DFT results

Crystal & Symmetry & System & Method & Remark & Result \\
\hline
cadmium selenate (CdSeO4) & Pmn21 & on the lattice of CdSO4 & PBEsol & - & mean distance to the nearest neighbour 1.747 Å; mean distance from the Se site to its 4 nearest neighbours 1.660 Å \\
neon (Ne) & Im-3m & +3% biaxial strain in the (001) plane & HSE06+D3 & doubtful: two programs disagree under rVV10 & mean distance to the nearest neighbour 2.872 Å; shortest distance from Ne to its first shell of neighbours 2.872 Å; longest distance from Ne to its first shell of neighbours 2.872 Å; strain normal to the (001) plane -5.674 % \\
C10H10F6ClN2P & C2/m & +1.5% shear strain between [100] and [010] & HSE06+D3 & - & mean distance to the nearest neighbour 1.251 Å; shortest distance from P to its first shell of neighbours 1.614 Å; longest distance from P to its first shell of neighbours 1.616 Å \\
MgLu3Rh3Cu2 & Amm2 & +1.6% biaxial strain in the (001) plane, other dimensions held & r²SCAN & - & mean distance to the nearest neighbour 2.683 Å; shortest distance from Rh to its first shell of neighbours 2.593 Å; longest distance from Rh to its first shell of neighbours 2.933 Å \\
CoVAl & I4mm & on the lattice of CoFeAl & PBEsol & - & mean distance to the nearest neighbour 2.405 Å; mean distance from the V site to its 14 nearest neighbours 2.626 Å \\
RhPdP & P4/nmm & on the lattice of RhPdAs & r²SCAN & - & mean distance to the nearest neighbour 2.319 Å; mean distance from the P site to its 5 nearest neighbours 2.359 Å \\
L10 NiPt & - & +2.4% biaxial strain in the (100) plane, other dimensions held & PBEsol & - & mean distance to the nearest neighbour 2.651 Å; shortest distance from Ni to its first shell of neighbours 2.651 Å; longest distance from Ni to its first shell of neighbours 2.744 Å \\
Ti4VGe3 & I4/mcm & +2.4% uniaxial strain along [110], other dimensions held & r²SCAN & - & mean distance to the nearest neighbour 2.594 Å; shortest distance from Ge to its first shell of neighbours 2.504 Å; longest distance from Ge to its first shell of neighbours 2.896 Å \\
Ga6AlBN4As4 & P1 & +3% biaxial strain in the (001) plane, other dimensions held & r²SCAN & - & mean distance to the nearest neighbour 2.007 Å; shortest distance from Al to its first shell of neighbours 1.875 Å; longest distance from Al to its first shell of neighbours 1.875 Å \\
CaAgGa3 & I4mm & on the lattice of BaAgGa3 & PBEsol & - & mean distance to the nearest neighbour 2.777 Å; mean distance from the Ca site to its 16 nearest neighbours 3.491 Å \\
Zr4MoN4 & I4/m & +1.5% biaxial strain in the (001) plane, other dimensions held & r²SCAN & - & mean distance to the nearest neighbour 2.250 Å; shortest distance from Zr to its first shell of neighbours 2.246 Å; longest distance from Zr to its first shell of neighbours 2.295 Å \\
NbMn2Ga & Fm-3m & on the lattice of MoMn2Ga & r²SCAN & - & mean distance to the nearest neighbour 2.653 Å; mean distance from the Nb site to its 8 nearest neighbours 2.653 Å \\
ZnY & Pm-3m & on the lattice of MgY & PBEsol & - & mean distance to the nearest neighbour 3.254 Å; mean distance from the Zn site to its 8 nearest neighbours 3.254 Å \\
Sn2SeTe & Cm & on the lattice of Pb2SeTe & r2SCAN+rVV10 & - & mean distance to the nearest neighbour 2.808 Å; mean distance from the Sn site to its 5 nearest neighbours 3.155 Å \\
Zn5HgSSe5 & R3 & on the lattice of Cd5HgSSe5 & HSE06 & - & mean distance to the nearest neighbour 2.614 Å; mean distance from the Zn site to its 4 nearest neighbours 2.623 Å \\
In2Sb2S3Te3 & P2/m & +3.6% shear strain between [100] and [010] & r2SCAN+D3(BJ) & - & mean distance to the nearest neighbour 2.704 Å; shortest distance from S to its first shell of neighbours 2.528 Å; longest distance from S to its first shell of neighbours 3.110 Å \\
MgHgPb2P4 & I-4 & on the lattice of MgHgSn2P4 & r²SCAN & - & mean distance to the nearest neighbour 2.512 Å; mean distance from the Pb site to its 4 nearest neighbours 2.574 Å \\
CaScAgTe3 & Cmcm & on the lattice of SrScAgTe3 & PBEsol & - & mean distance to the nearest neighbour 2.865 Å; mean distance from the Ca site to its 10 nearest neighbours 3.458 Å \\
TiPtSn & P63/mmc & on the lattice of TiPtAl & r²SCAN & - & mean distance to the nearest neighbour 2.603 Å; mean distance from the Sn site to its 11 nearest neighbours 2.762 Å \\
Pb4ZnS5 & I4 & on the lattice of Pb4CdS5 & HSE06 & - & mean distance to the nearest neighbour 2.631 Å; mean distance from the Zn site to its 5 nearest neighbours 2.558 Å \\
PbSnMgTe3 & Imm2 & +3% biaxial strain in the (100) plane, other dimensions held & HSE06 & - & mean distance to the nearest neighbour 3.072 Å; shortest distance from Sn to its first shell of neighbours 3.075 Å; longest distance from Sn to its first shell of neighbours 3.413 Å \\
SnGa4S7 & Pc & +2% biaxial strain in the (001) plane, other dimensions held & r²SCAN & - & mean distance to the nearest neighbour 2.305 Å; shortest distance from Ga to its first shell of neighbours 2.225 Å; longest distance from Ga to its first shell of neighbours 2.361 Å \\
Ta4N5 & I4/m & -3% biaxial strain in the (100) plane, other dimensions held & r²SCAN & - & mean distance to the nearest neighbour 2.058 Å; shortest distance from Ta to its first shell of neighbours 2.030 Å; longest distance from Ta to its first shell of neighbours 2.204 Å \\
Ga4PAsSb2 & Cm & +6.75% shear strain between [001] and [010] & r²SCAN & - & mean distance to the nearest neighbour 2.452 Å; shortest distance from P to its first shell of neighbours 2.358 Å; longest distance from P to its first shell of neighbours 2.519 Å \\
Cu3Sc3SiSe8 & P-4 & on the lattice of Cu3Ga3SiSe8 & HSE06 & - & mean distance to the nearest neighbour 2.369 Å; mean distance from the Sc site to its 4 nearest neighbours 2.527 Å \\
Ge7Si & P-4m2 & +2% uniaxial strain along [100], other dimensions held & r²SCAN & - & mean distance to the nearest neighbour 2.447 Å; shortest distance from Si to its first shell of neighbours 2.422 Å; longest distance from Si to its first shell of neighbours 2.441 Å \\
SrMnSn3 & Pm-3m & on the lattice of SrMnGa3 & r²SCAN & - & mean distance to the nearest neighbour 2.561 Å; mean distance from the Sn site to its 2 nearest neighbours 2.365 Å \\
CeAsSb & P4/nmm & on the lattice of UAsSb & PBEsol & - & mean distance to the nearest neighbour 2.851 Å; mean distance from the Ce site to its 9 nearest neighbours 3.042 Å \\
Cs2LiVI6 & P-3m1 & +3% uniaxial strain along [0001], other dimensions held & r²SCAN & - & mean distance to the nearest neighbour 3.077 Å; shortest distance from Cs to its first shell of neighbours 4.094 Å; longest distance from Cs to its first shell of neighbours 4.572 Å \\
Pb2GeHgTe4 & Cmmm & on the lattice of Pb2SnHgTe4 & r²SCAN & - & mean distance to the nearest neighbour 3.133 Å; mean distance from the Ge site to its 6 nearest neighbours 3.113 Å \\
LaY2B6 & R-3m & +3% biaxial strain in the (0001) plane, other dimensions held & r²SCAN & - & mean distance to the nearest neighbour 2.131 Å; shortest distance from Y to its first shell of neighbours 2.792 Å; longest distance from Y to its first shell of neighbours 2.799 Å \\
C9H8BrNS & P-1 & at 0.5 GPa & HSE06+D3 & - & mean distance to the nearest neighbour 1.210 Å; shortest distance from Br to its first shell of neighbours 1.861 Å; longest distance from Br to its first shell of neighbours 1.861 Å \\